Calculated properties

According to Boltzmann equation in PET-MAD, on a structure that the potential relaxed and DFT didn't, CdPt3O6 (space group Cmmm) (temperature: 300) has a fractional contribution of the wave-like channel to κph at T = 300 K from the BTE using a machine-learning potential (MLP) of 0.44 %, a four-phonon scattering fraction for heat-carrying phonons at 300 K (BTE, MLIP) of 5.6 %, a phonon MFP at 50% of cumulative κL at 300 K from the Boltzmann transport equation with an MLIP of 209.3 nm, a lattice thermal conductivity κa at 300 K (Boltzmann transport, ML potential) of 40.11 W/m·K, a κL along b at 300 K (BTE, MLIP) of 33.82 W/m·K and a phonon thermal conductivity along the c axis at 300 K from the BTE with an ML potential of 57.76 W/m·K.

According to r2SCAN meta-GGA, HgAl2Te4 (space group Pc) has an optical dielectric constant calculated with r2SCAN of 8.12.